Simulation summary

| Compound | System | Method | Remark | Shortest bond length Si-N [Å] | Longest bond length Si-N [Å] | Bond length Si-F (to the adsorbate) [Å] |
|---|---|---|---|---|---|---|
| pristine (0001) facet of β-phase Si₃N₄ | surface Si atom (bonded to 3 N, and to F of the adsorbate; 0.2 Å below the adsorbate-free surface's top heavy atom; one of 2 alike) beside reacted CHF3 (split into CHF (on N) and 2 × F (on Si)), coverage 0.67 × 10¹⁴ cm⁻² | r2SCAN+rVV10 | the surface is metastable, as it has a lower form; other products may be lower | 1.63 | 1.78 | 1.59 |